Computed values

According to GFN1-xTB (tight binding), monoclinic HfSi$_{5}$N$_{8}$ (space group #6) (remark: doubtful) has a conduction-band effective mass of 6.49 mₑ. At the AM05+U level, Si3TiO8 (space group Cmmm) shows a conduction-band effective mass of 0.63 mₑ. According to mBJ, monoclinic ordered InGa$_{0.5}$Al$_{0.5}$O$_{3}$ (space group #8) (ε$_{biax}$ = -2.4% in the (100) plane) has a conduction-band effective mass of 0.36 mₑ. At the SCAN level, tetragonal hafnium germanate (space group #115) shows a conduction-band effective mass of 0.29 mₑ. According to GFN1-xTB (tight binding), monoclinic B$_{6}$P$_{5}$N (space group #8) has a conduction-band effective mass of 0.72 mₑ. According to DFT-r2SCAN, In2GaAl2N5 (space group R3m) has a conduction-band effective mass of 0.16 mₑ. According to optB88-vdW, orthorhombic ordered Sn$_{0.25}$Ge$_{0.25}$Si$_{0.5}$O$_{2}$ (space group #65) (ε$_{biax}$ = +0.8% in the (001) plane) has a conduction-band effective mass of 0.28 mₑ. At the DFT-PBE level, a nanosheet of ordered W$_{0.5}$Mo$_{0.5}$O$_{3}$ (uniaxial ΔL/L$_{0}$ = -2% along the in-plane direction orthogonal to a shortest lattice vector) shows a conduction-band effective mass of 0.38 mₑ. According to DFT (LDA), monoclinic ordered GeS$_{0.5}$Se$_{0.5}$ (space group #11) (ε = +1.5% along [010], all other strain components zero) (remark: doubtful) has a conduction-band effective mass of 0.20 mₑ. At the GFN1-xTB (tight binding) level, monoclinic GeSi$_{2}$N$_{4}$ (space group #6) ([001] axis strained uniaxially by -1.6%) shows a conduction-band effective mass of 0.84 mₑ. At the GLLB-SC level, Si2GeO6 (space group C2) (+2.4% biaxial strain in the (001) plane, other dimensions held) shows a conduction-band effective mass of 0.59 mₑ. According to DFT-PBE, HfTiO4 (space group P21) (+0.5% uniaxial strain along [100]) (remark: doubtful) has a conduction-band effective mass of 2.44 mₑ.